Computed values

ThRh2 in P63/mmc; r2SCAN meta-GGA; r2SCAN plasma frequency: 2.49 eV; line resistivity at 8 nm linewidth and 300 K (square cross-section, r2SCAN): 81.5 μΩ·cm; electrical resistivity due to phonon scattering at 77 K, calculated with Ziman's formula and the r2SCAN functional: 10.51 μΩ·cm; r2SCAN phonon-limited TCR at 300 K: 0.34 % per K; electron transport lifetime τ_tr at 300 K (Drude model, r2SCAN): 16.1 fs; resistivity ratio of the least conductive to the most conductive direction at the r2SCAN level: 1.74
YRh3H in Pm-3m, cubic; r2SCAN meta-GGA; r2SCAN plasma frequency: 5.72 eV; line resistivity at 8 nm linewidth and 300 K (square cross-section, r2SCAN): 27.8 μΩ·cm; electrical resistivity due to phonon scattering at 77 K, calculated with Ziman's formula and the r2SCAN functional: 2.30 μΩ·cm; r2SCAN phonon-limited TCR at 300 K: 0.392 % per K; Drude relaxation time at 300 K: 8.0 fs; resistivity ratio of the least conductive to the most conductive direction at the r2SCAN level: 1
Lu2PbC in P63/mmc; r2SCAN meta-GGA; r2SCAN plasma frequency: 4.58 eV; line resistivity at 8 nm linewidth and 300 K (square cross-section, r2SCAN): 38.8 μΩ·cm; electrical resistivity due to phonon scattering at 77 K, calculated with Ziman's formula and the r2SCAN functional: 8.69 μΩ·cm; r2SCAN phonon-limited TCR at 300 K: 0.35 % per K; electron transport lifetime τ_tr at 300 K (Drude model, r2SCAN): 5.9 fs; resistivity ratio of the least conductive to the most conductive direction at the r2SCAN level: 14.20
tetragonal SnP; r2SCAN meta-GGA; r2SCAN plasma frequency: 7.39 eV; line resistivity at 8 nm linewidth and 300 K (square cross-section, r2SCAN): 17.1 μΩ·cm; electrical resistivity due to phonon scattering at 77 K, calculated with Ziman's formula and the r2SCAN functional: 1.10 μΩ·cm; r2SCAN phonon-limited TCR at 300 K: 0.38 % per K; electron transport lifetime τ_tr at 300 K (Drude model, r2SCAN): 10.4 fs; resistivity anisotropy ρ_max/ρ_min: 8.00
SrRhH2 in P4/mmm, tetragonal; r2SCAN meta-GGA; r2SCAN plasma frequency: 5.24 eV; line resistivity at 8 nm linewidth and 300 K (square cross-section, r2SCAN): 5.6 μΩ·cm; electrical resistivity due to phonon scattering at 77 K, calculated with Ziman's formula and the r2SCAN functional: 0.55 μΩ·cm; r2SCAN phonon-limited TCR at 300 K: 0.57 % per K; electron transport lifetime τ_tr at 300 K (Drude model, r2SCAN): 44.3 fs; resistivity anisotropy ρ_max/ρ_min: 4.31
alpha-LiBi; r2SCAN meta-GGA; r2SCAN plasma frequency: 8.69 eV; line resistivity at 8 nm linewidth and 300 K (square cross-section, r2SCAN): 14.3 μΩ·cm; phonon contribution to the electrical resistivity at 77 K (Ziman formula): 2.76 μΩ·cm; r2SCAN phonon-limited TCR at 300 K: 0.34 % per K; electron transport lifetime τ_tr at 300 K (Drude model, r2SCAN): 5.2 fs; resistivity ratio of the least conductive to the most conductive direction at the r2SCAN level: 2.64
Ti2ZnAl3 in Cmmm, orthorhombic; r2SCAN meta-GGA; r2SCAN plasma frequency: 3.99 eV; line resistivity at 8 nm linewidth and 300 K (square cross-section, r2SCAN): 24.0 μΩ·cm; electrical resistivity due to phonon scattering at 77 K, calculated with Ziman's formula and the r2SCAN functional: 1.45 μΩ·cm; temperature coefficient of resistivity (TCR) due to electron-phonon scattering at 300 K: 0.40 % per K; electron transport lifetime τ_tr at 300 K (Drude model, r2SCAN): 18.4 fs; resistivity ratio of the least conductive to the most conductive direction at the r2SCAN level: 1.76
L21 ScPd2Al; r2SCAN meta-GGA; r2SCAN plasma frequency: 5.95 eV; line resistivity at 8 nm linewidth and 300 K (square cross-section, r2SCAN): 26.4 μΩ·cm; electrical resistivity due to phonon scattering at 77 K, calculated with Ziman's formula and the r2SCAN functional: 4.18 μΩ·cm; temperature coefficient of resistivity (TCR) due to electron-phonon scattering at 300 K: 0.35 % per K; electron transport lifetime τ_tr at 300 K (Drude model, r2SCAN): 7.0 fs; resistivity ratio of the least conductive to the most conductive direction at the r2SCAN level: 1
C14 YMg2 in P63/mmc; r2SCAN meta-GGA; r2SCAN plasma frequency: 3.30 eV; line resistivity at 8 nm linewidth and 300 K (square cross-section, r2SCAN): 54.8 μΩ·cm; electrical resistivity due to phonon scattering at 77 K, calculated with Ziman's formula and the r2SCAN functional: 7.17 μΩ·cm; r2SCAN phonon-limited TCR at 300 K: 0.35 % per K; Drude relaxation time at 300 K: 11.2 fs; resistivity ratio of the least conductive to the most conductive direction at the r2SCAN level: 1.23
TiRh2Be in Fm-3m, cubic; r2SCAN meta-GGA; r2SCAN plasma frequency: 2.20 eV; electrical resistivity due to phonon scattering at 77 K, calculated with Ziman's formula and the r2SCAN functional: 1.23 μΩ·cm; temperature coefficient of resistivity (TCR) due to electron-phonon scattering at 300 K: 0.39 % per K; electron transport lifetime τ_tr at 300 K (Drude model, r2SCAN): 99.0 fs; resistivity ratio of the least conductive to the most conductive direction at the r2SCAN level: 1; minimum over directions of the r2SCAN phonon-limited resistivity ρ at 300 K: 10.22 μΩ·cm
KRhAs in P4/nmm; r2SCAN meta-GGA; r2SCAN plasma frequency: 2.90 eV; line resistivity at 8 nm linewidth and 300 K (square cross-section, r2SCAN): 42.4 μΩ·cm; electrical resistivity due to phonon scattering at 77 K, calculated with Ziman's formula and the r2SCAN functional: 6.88 μΩ·cm; r2SCAN phonon-limited TCR at 300 K: 0.36 % per K; electron transport lifetime τ_tr at 300 K (Drude model, r2SCAN): 14.5 fs; resistivity ratio of the least conductive to the most conductive direction at the r2SCAN level: 13.53
Li3Pd4Pb in I4/mmm; r2SCAN meta-GGA; r2SCAN plasma frequency: 4.72 eV; line resistivity at 8 nm linewidth and 300 K (square cross-section, r2SCAN): 28.6 μΩ·cm; electrical resistivity due to phonon scattering at 77 K, calculated with Ziman's formula and the r2SCAN functional: 2.05 μΩ·cm; r2SCAN phonon-limited TCR at 300 K: 0.35 % per K; Drude relaxation time at 300 K: 21.5 fs; resistivity ratio of the least conductive to the most conductive direction at the r2SCAN level: 1.12
LiPd in P-6m2; r2SCAN meta-GGA; r2SCAN plasma frequency: 6.26 eV; line resistivity at 8 nm linewidth and 300 K (square cross-section, r2SCAN): 7.8 μΩ·cm; electrical resistivity due to phonon scattering at 77 K, calculated with Ziman's formula and the r2SCAN functional: 0.47 μΩ·cm; r2SCAN phonon-limited TCR at 300 K: 0.37 % per K; electron transport lifetime τ_tr at 300 K (Drude model, r2SCAN): 41.5 fs; resistivity anisotropy ρ_max/ρ_min: 4.23
Li4RhGe in Immm, orthorhombic; r2SCAN meta-GGA; r2SCAN plasma frequency: 4.66 eV; line resistivity at 8 nm linewidth and 300 K (square cross-section, r2SCAN): 15.7 μΩ·cm; electrical resistivity due to phonon scattering at 77 K, calculated with Ziman's formula and the r2SCAN functional: 2.23 μΩ·cm; r2SCAN phonon-limited TCR at 300 K: 0.382 % per K; electron transport lifetime τ_tr at 300 K (Drude model, r2SCAN): 13.9 fs; resistivity anisotropy ρ_max/ρ_min: 3.71
ZrNbTc in I4mm; r2SCAN meta-GGA; r2SCAN plasma frequency: 5.62 eV; line resistivity at 8 nm linewidth and 300 K (square cross-section, r2SCAN): 18.6 μΩ·cm; electrical resistivity due to phonon scattering at 77 K, calculated with Ziman's formula and the r2SCAN functional: 1.55 μΩ·cm; r2SCAN phonon-limited TCR at 300 K: 0.37 % per K; electron transport lifetime τ_tr at 300 K (Drude model, r2SCAN): 13.4 fs; resistivity ratio of the least conductive to the most conductive direction at the r2SCAN level: 2.15
Zr2PdSb3 in P-4m2, tetragonal; r2SCAN meta-GGA; r2SCAN plasma frequency: 3.82 eV; line resistivity at 8 nm linewidth and 300 K (square cross-section, r2SCAN): 48.7 μΩ·cm; electrical resistivity due to phonon scattering at 77 K, calculated with Ziman's formula and the r2SCAN functional: 7.62 μΩ·cm; r2SCAN phonon-limited TCR at 300 K: 0.35 % per K; electron transport lifetime τ_tr at 300 K (Drude model, r2SCAN): 8.3 fs; resistivity ratio of the least conductive to the most conductive direction at the r2SCAN level: 7.86
CaNi2Si in P63/mmc, hexagonal; r2SCAN meta-GGA; r2SCAN plasma frequency: 5.60 eV; line resistivity at 8 nm linewidth and 300 K (square cross-section, r2SCAN): 15.0 μΩ·cm; electrical resistivity due to phonon scattering at 77 K, calculated with Ziman's formula and the r2SCAN functional: 1.57 μΩ·cm; temperature coefficient of resistivity (TCR) due to electron-phonon scattering at 300 K: 0.37 % per K; electron transport lifetime τ_tr at 300 K (Drude model, r2SCAN): 13.3 fs; resistivity ratio of the least conductive to the most conductive direction at the r2SCAN level: 5.92
ZrCu2P2 in P-3m1, trigonal; r2SCAN meta-GGA; r2SCAN plasma frequency: 2.72 eV; electrical resistivity due to phonon scattering at 77 K, calculated with Ziman's formula and the r2SCAN functional: 2.82 μΩ·cm; r2SCAN phonon-limited TCR at 300 K: 0.39 % per K; electron transport lifetime τ_tr at 300 K (Drude model, r2SCAN): 29.1 fs; resistivity ratio of the least conductive to the most conductive direction at the r2SCAN level: 1.68; minimum over directions of the r2SCAN phonon-limited resistivity ρ at 300 K: 16.61 μΩ·cm
CoPtO2 in R-3m; r2SCAN meta-GGA; r2SCAN plasma frequency: 4.81 eV; line resistivity at 8 nm linewidth and 300 K (square cross-section, r2SCAN): 8.1 μΩ·cm; phonon contribution to the electrical resistivity at 77 K (Ziman formula): 0.65 μΩ·cm; r2SCAN phonon-limited TCR at 300 K: 0.36 % per K; electron transport lifetime τ_tr at 300 K (Drude model, r2SCAN): 55.8 fs; resistivity ratio of the least conductive to the most conductive direction at the r2SCAN level: 1427.48
D023-ZrGa3 in I4/mmm; r2SCAN meta-GGA; r2SCAN plasma frequency: 4.95 eV; line resistivity at 8 nm linewidth and 300 K (square cross-section, r2SCAN): 27.7 μΩ·cm; electrical resistivity due to phonon scattering at 77 K, calculated with Ziman's formula and the r2SCAN functional: 1.99 μΩ·cm; r2SCAN phonon-limited TCR at 300 K: 0.361 % per K; electron transport lifetime τ_tr at 300 K (Drude model, r2SCAN): 15.7 fs; resistivity ratio of the least conductive to the most conductive direction at the r2SCAN level: 2.42
ThNi2H2 in P6/mmm, hexagonal; r2SCAN meta-GGA; r2SCAN plasma frequency: 5.30 eV; line resistivity at 8 nm linewidth and 300 K (square cross-section, r2SCAN): 17.7 μΩ·cm; electrical resistivity due to phonon scattering at 77 K, calculated with Ziman's formula and the r2SCAN functional: 3.04 μΩ·cm; temperature coefficient of resistivity (TCR) due to electron-phonon scattering at 300 K: 0.42 % per K; electron transport lifetime τ_tr at 300 K (Drude model, r2SCAN): 9.8 fs; resistivity ratio of the least conductive to the most conductive direction at the r2SCAN level: 1.79
Rb4Au7Sn2 in R-3m, rhombohedral; r2SCAN meta-GGA; r2SCAN plasma frequency: 2.42 eV; line resistivity at 8 nm linewidth and 300 K (square cross-section, r2SCAN): 99.4 μΩ·cm; electrical resistivity due to phonon scattering at 77 K, calculated with Ziman's formula and the r2SCAN functional: 20.27 μΩ·cm; r2SCAN phonon-limited TCR at 300 K: 0.339 % per K; electron transport lifetime τ_tr at 300 K (Drude model, r2SCAN): 9.5 fs; resistivity ratio of the least conductive to the most conductive direction at the r2SCAN level: 1.83
V3MoP4 in P-6m2, hexagonal; r2SCAN meta-GGA; r2SCAN plasma frequency: 3.10 eV; line resistivity at 8 nm linewidth and 300 K (square cross-section, r2SCAN): 23.7 μΩ·cm; electrical resistivity due to phonon scattering at 77 K, calculated with Ziman's formula and the r2SCAN functional: 1.54 μΩ·cm; resistivity ratio of the least conductive to the most conductive direction at the r2SCAN level: 1.73; minimum over directions of the r2SCAN phonon-limited resistivity ρ at 300 K: 16.10 μΩ·cm
CaPd3Tl2 in P6mm, hexagonal; r2SCAN meta-GGA; r2SCAN plasma frequency: 5.05 eV; line resistivity at 8 nm linewidth and 300 K (square cross-section, r2SCAN): 11.2 μΩ·cm; electrical resistivity due to phonon scattering at 77 K, calculated with Ziman's formula and the r2SCAN functional: 1.90 μΩ·cm; r2SCAN phonon-limited TCR at 300 K: 0.34 % per K; electron transport lifetime τ_tr at 300 K (Drude model, r2SCAN): 21.5 fs; resistivity anisotropy ρ_max/ρ_min: 6.61
HoMgSn in I4/mmm, tetragonal; r2SCAN meta-GGA; r2SCAN plasma frequency: 3.22 eV; line resistivity at 8 nm linewidth and 300 K (square cross-section, r2SCAN): 42.0 μΩ·cm; electrical resistivity due to phonon scattering at 77 K, calculated with Ziman's formula and the r2SCAN functional: 4.30 μΩ·cm; temperature coefficient of resistivity (TCR) due to electron-phonon scattering at 300 K: 0.354 % per K; electron transport lifetime τ_tr at 300 K (Drude model, r2SCAN): 19.3 fs; resistivity ratio of the least conductive to the most conductive direction at the r2SCAN level: 2.42
MoNiP2 in P63/mmc, hexagonal; r2SCAN meta-GGA; r2SCAN plasma frequency: 3.39 eV; line resistivity at 8 nm linewidth and 300 K (square cross-section, r2SCAN): 41.2 μΩ·cm; electrical resistivity due to phonon scattering at 77 K, calculated with Ziman's formula and the r2SCAN functional: 2.49 μΩ·cm; r2SCAN phonon-limited TCR at 300 K: 0.39 % per K; electron transport lifetime τ_tr at 300 K (Drude model, r2SCAN): 19.6 fs; resistivity ratio of the least conductive to the most conductive direction at the r2SCAN level: 1.02
Ca4Rh3H12 in Im-3m, cubic; r2SCAN meta-GGA; r2SCAN plasma frequency: 4.77 eV; line resistivity at 8 nm linewidth and 300 K (square cross-section, r2SCAN): 9.4 μΩ·cm; electrical resistivity due to phonon scattering at 77 K, calculated with Ziman's formula and the r2SCAN functional: 0.28 μΩ·cm; temperature coefficient of resistivity (TCR) due to electron-phonon scattering at 300 K: 0.676 % per K; electron transport lifetime τ_tr at 300 K (Drude model, r2SCAN): 57.1 fs; resistivity ratio of the least conductive to the most conductive direction at the r2SCAN level: 1
InTe in Fm-3m, cubic; r2SCAN meta-GGA; r2SCAN plasma frequency: 6.62 eV; line resistivity at 8 nm linewidth and 300 K (square cross-section, r2SCAN): 35.2 μΩ·cm; electrical resistivity due to phonon scattering at 77 K, calculated with Ziman's formula and the r2SCAN functional: 5.49 μΩ·cm; r2SCAN phonon-limited TCR at 300 K: 0.34 % per K; electron transport lifetime τ_tr at 300 K (Drude model, r2SCAN): 4.5 fs; resistivity ratio of the least conductive to the most conductive direction at the r2SCAN level: 1
Sn4As3 in R-3m; r2SCAN meta-GGA; r2SCAN plasma frequency: 4.98 eV; line resistivity at 8 nm linewidth and 300 K (square cross-section, r2SCAN): 35.2 μΩ·cm; electrical resistivity due to phonon scattering at 77 K, calculated with Ziman's formula and the r2SCAN functional: 4.25 μΩ·cm; r2SCAN phonon-limited TCR at 300 K: 0.35 % per K; electron transport lifetime τ_tr at 300 K (Drude model, r2SCAN): 8.9 fs; resistivity anisotropy ρ_max/ρ_min: 2.05
Li2PtP in R3m, rhombohedral; r2SCAN meta-GGA; r2SCAN plasma frequency: 5.91 eV; line resistivity at 8 nm linewidth and 300 K (square cross-section, r2SCAN): 20.5 μΩ·cm; electrical resistivity due to phonon scattering at 77 K, calculated with Ziman's formula and the r2SCAN functional: 3.36 μΩ·cm; r2SCAN phonon-limited TCR at 300 K: 0.368 % per K; electron transport lifetime τ_tr at 300 K (Drude model, r2SCAN): 7.1 fs; resistivity anisotropy ρ_max/ρ_min: 26.26
Li2Si in R-3m; r2SCAN meta-GGA; r2SCAN plasma frequency: 4.15 eV; line resistivity at 8 nm linewidth and 300 K (square cross-section, r2SCAN): 30.5 μΩ·cm; electrical resistivity due to phonon scattering at 77 K, calculated with Ziman's formula and the r2SCAN functional: 2.05 μΩ·cm; r2SCAN phonon-limited TCR at 300 K: 0.39 % per K; electron transport lifetime τ_tr at 300 K (Drude model, r2SCAN): 15.9 fs; resistivity ratio of the least conductive to the most conductive direction at the r2SCAN level: 3.67
NbPSe in Immm, orthorhombic; r2SCAN meta-GGA; r2SCAN plasma frequency: 2.97 eV; line resistivity at 8 nm linewidth and 300 K (square cross-section, r2SCAN): 60.2 μΩ·cm; electrical resistivity due to phonon scattering at 77 K, calculated with Ziman's formula and the r2SCAN functional: 6.41 μΩ·cm; r2SCAN phonon-limited TCR at 300 K: 0.39 % per K; electron transport lifetime τ_tr at 300 K (Drude model, r2SCAN): 9.8 fs; resistivity anisotropy ρ_max/ρ_min: 2.05